- amorphous InGaZnO₄ quenched at 3 K/ps, O atom (bonded to 3 In and 1 Zn; 2.78 Å from the defect) at an O vacancy holding two H (charge 0; as two H on metals; the missing O was bonded to 1 In, 1 Ga and 1 Zn; nearest metals Zn at 2.1 Å, In at 2.1 Å, Zn at 2.7 Å, Ga at 3.0 Å and Ga at 3.1 Å): HSE06 on r2SCAN geometries (remark: such values missed their lab check; a learned potential made the glass) NQCC C_Q for ¹⁷O -2.09 MHz
- HfO₂, primary knock-on oxygen atom, monoclinic baddeleyite structure, axes a < b < c, β = 99°, bonded to 3 Hf, 192-atom cell at 0 K, kicked about 3° off the line of one of its bonds, towards that neighbour, 3° from pointing at a bonded neighbour, 68° from the c axis, on a line that passes 0.1 Å from the Hf atom 2.0 Å ahead, one trajectory after a recoil of 35.7 eV: r2SCAN molecular dynamics (remark: the pseudopotentials are a few % off in the closest collision) displacement of the primary knock-on atom from its lattice site at 311.65 fs 0.58 Å, displacement of the primary knock-on atom from its lattice site at 469.15 fs 0.10 Å, displacement of the primary knock-on atom from its lattice site at 701.64 fs 0.27 Å
- α-cristobalite SiO2(101) with 4.9 single silanols per nm², Cl atom (in Cl2Hf; bonded to Hf; one of 2 alike) of the adsorbed product of the step O-H* + O-HfCl3* → (O)2HfCl2* + HCl (earlier: HfCl4 binds at O-H and loses Cl as HCl), coverage 0.61 per nm²: PBEsol ΔSCF on r2SCAN+rVV10 geometries (remark: not checked against measurements; the product may have lower forms) Cl 2p3/2 XPS chemical shift referenced to the Cl atom bonded to Hf in the free HfCl₄ molecule -0.99 eV
- amorphous In-Ga-Zn-O (In:Ga:Zn = 3:1:2), Zn atom (bonded to 4 O; 3.54 Å from the defect) at an O vacancy holding one H (charge +1; as H on metal; the missing O was bonded to 1 In, 1 Ga and 2 Zn; nearest metals Zn at 2.0 Å, Zn at 2.0 Å, In at 2.5 Å, Ga at 2.9 Å and Ga at 3.2 Å): LAK on r2SCAN geometries (remark: such values missed their lab check; a learned potential made the glass) ⁶⁷Zn NMR quadrupolar coupling parameter C_Q -14.5 MHz